- complex of fluorine with a Ge dangling bond (back-bonded to 2 Ge + 1 O) in the near-interface region of GeO2 on Ge(001), 0.8 Å from interface 1 on the Ge side: r2SCAN (remark: one site in one model; shallow levels aren't counted; a lower structure may be missing) stable charge across the gap of Ge 0.00 e